Computed values

| Compound | Space group | Case | Theory | Remark | Defect formation energy [eV] |
|---|---|---|---|---|---|
| Ag$_2$Cu$_3$Al$_8$ | Cmmm, no. 65 | neutral Al vacancy ($\mathrm{V_{Al}}$) (11-fold site), relative to the pure elements, supercell of 26 atoms | rMS-RPBEl | doubtful: it includes the strain energy of another functional's geometry | 0.51 |